Computed values

compound; method; remark; formation energy (against Al(s), CH4(g), HCl(g) and H2(g)) [eV]
Al(CH3)Cl adsorbed on Rh(100); RPBE//rev-vdW-DF2; "the same calculation in rev-vdW-DF2 missed its lab check; some starts fell apart, so it may be short-lived"; -1.78